a mean-field microkinetic model on RPBE//rev-vdW-DF2 (worse than guessing on published processes) gives thermal ALD of Ru on Ru(0001) from Ru(C6H6)(tmm), then chd (doses: 10 Pa for 2 s then 100 Pa for 10 s, with 5 s purges, chd: 1,3-cyclohexadiene, tmm: trimethylenemethane) (remark: this model missed its lab check; the model has no sink for the precursor's carbon, so any that stays limits growth; no growth of Ru; that may be false, as this functional puts deposition too far uphill) a net per-cycle Ru growth at 100 °C of 0.00 atoms/nm².